DFT results

r²SCAN+rVV10 run on clean Si(001)-2×1, reaction Si3H8(g) → SiH(SiH3)2* + H* (dissociative adsorption) at facing atoms of two dimer rows (bare Si and bare Si), 2.36 nm² cell (remark: a state with two lone dangling bonds may have a lower, spin-polarized form) finished: length of the new Si-Si bond in the product = 2.33 Å, newly formed H–Si bond distance in the final state = 1.49 Å